{"formula": "Y3Zn2Ga", "sg": "P-3m1", "case": "+1.6% (0001) biaxial strain", "xc": "HSEsol", "calculated band gap [eV]": 0.0}
{"formula": "La2CoNiCu2Si4", "sg": "P4mm", "case": "+3% (110) biaxial strain", "xc": "LDA", "calculated band gap [eV]": 0.0}